Computed values

Q: What does HSE give for Au-site Ni (4-fold site) in BaAu₂GaSi [Cmme] (site fraction 1/12)?
A: The N(E) within ~0.4 eV of E_F is 0.421 states/eV per atom.

Task: estimate the HSE result for PtCu₂Al [I4̄m2].
Answer: N(E) within ~0.4 eV of E_F 0.274 states/eV per atom

Q: What does r²SCAN give for K substituting for Ti in C54 TiSi2 [Fddd] (12.5% K)?
A: The N(E) within ~0.4 eV of E_F is 0.395 states/eV per atom.

Task: estimate the r²SCAN result for O-site F in Ti₆NO [R3̄] (site fraction 1/4).
Answer: N(E) within ~0.4 eV of E_F 0.643 states/eV per atom